According to HSE06+D3(BJ), a neutral Se vacancy (site 2 of 5) in Ta2Sn3Se10 [P-1] (30-atom cell, from the pure elements) (remark: doubtful: it includes the strain energy of another functional's geometry) has an E_f of 2.21 eV.

According to GAM, CoSr3C3N3 [P63/m, No. 176] (remark: doubtful: it includes the strain energy of another functional's geometry) has a ΔEf of -0.33 eV/atom.

At the HISS level, Sn3TaS2Se6 [P3m1, No. 156] shows an electronic DOS in a window of about ±0.4 eV centered on the Fermi energy of 0.167 states/eV per atom.

According to DFT (LDA), fluorite-type PuH2 (remark: not the ground state) has an electronic DOS in a window of about ±0.4 eV centered on the Fermi energy of 1.843 states/eV per atom, a spin polarization near EF of 84.18 % and a maximum local spin moment of 4.210 μ_B.

At the DFT-PBEsol level, Mn8Co4SiGe3 [P-43m] shows an electronic DOS in a window of about ±0.4 eV centered on the Fermi energy of 0.763 states/eV per atom, a spin polarization near EF of 64.61 % and a maximum local spin moment of 2.790 μ_B.

At the DFT-PBEsol level, Ga3Rh3Fe3Ti2Hf [Imm2, No. 44] shows a volume of 13.3 Å3/atom.

At the DFT-PBEsol level, Fe2NpSi2 (100) [I4/mmm, No. 139] (3.9 Å slab) (remark: doubtful) shows a surface energy per unit area of 1.85 J m⁻².

At the DFT-PBEsol level, SnGe4CSi2 [P1] shows a VRH shear modulus G of 55.33 GPa, a Hill-averaged Young's modulus of 137.1 GPa, a max. Γ phonon freq. (computed cell) of 714.2 cm-1, a mixing enthalpy with respect to I-4 SnGe5Si2 and I-4 SnC5Si2 of 67.62 meV per atom, a ν_VRH of 0.239 and an empirically predicted hardness HV of 8.355 GPa.

According to LDA (VWN), Pd2Si [Fm-3m] has an electronic DOS in a window of about ±0.4 eV centered on the Fermi energy of 0.482 states/eV per atom.

According to r2SCAN+rVV10, the (110) surface of Fe5Co4Ni [P4/m] (8.8 Å film) has a work function φ of 4.23 eV.

At the DFT-PBEsol level, O substituting for C (next to 1 Al) in Y3AlC3 [Pmma] (1 in 12) shows a substitution energy of -4.64 eV.

According to DFT (r2SCAN), Sc3P2 (010) [Pnma, No. 62] (3.7 Å slab) has a computed bandgap energy of 0.00 eV.

At the DFT-PBEsol level, SnNa4Se4 (001) [P-421c, No. 114] (10.9 Å slab) shows a computed bandgap energy of 1.68 eV. In the lab, bulk SnNa4Se4 (tetragonal) shows a band gap of 2.17 eV (single crystal).

At the DFT (r2SCAN) level, CoPTe (001) [P213, No. 198] (5.8 Å slab) shows an IP of 4.87 eV.

At the DFT-PBEsol level, the (100) surface of V5Ru2Fe [I4/mmm] (8.3 Å film) shows a work function φ of 4.83 eV.

At the hybrid DFT (HSE06) level, AlGaCo2 (110) [Fm-3m, No. 225] (10.0 Å slab) shows an electronic DOS in a window of about ±0.2 eV centered on the Fermi energy of 0.360 states/eV per atom.

At the hybrid DFT (HSE06) level, Nb substituting for Mo (site 3 of 5) in W3Mo5 [Pmm2] (1 in 20) shows an electronic DOS in a window of about ±0.4 eV centered on the Fermi energy of 0.382 states/eV per atom.

According to BEEF-vdW, NiAs-type TiSe has an electronic DOS in a window of about ±0.4 eV centered on the Fermi energy of 0.727 states/eV per atom.

At the r2SCAN+SOC level, neutral antisite tin on the gold sublattice in SnAuZr6 [Pm-3, No. 200] (vs. pure elements, 32 atoms/cell) (remark: doubtful: it includes the strain energy of another functional's geometry) shows an E_f of 0.11 eV.

According to rVV10, P substituting for Se (site 4 of 4) in InGa2TeSe2 [P1] (1 in 12) has a substitution energy of 1.09 eV.

At the MACE-MPA-0 (machine-learned potential) level, the (100) surface of La2ScTe2S2 [I4/mmm] (4.8 Å film) shows a surface energy per unit area of 0.34 J m⁻².

According to DFT-PBEsol, the (001) surface of TaNi4P2 [P42/mnm] (7.0 Å film) has an electronic DOS in a window of about ±0.2 eV centered on the Fermi energy of 0.767 states/eV per atom.

According to MACE-MPA-0 (machine-learned potential), a cobalt substitutional on nickel in half-Heusler NiGdSb (1 out of 8) has a substitution energy of 0.81 eV.

At the DFT (r2SCAN) level, Zn3Y6SiGe2 [C2/m, No. 12] shows a ΔEf of -0.58 eV/atom.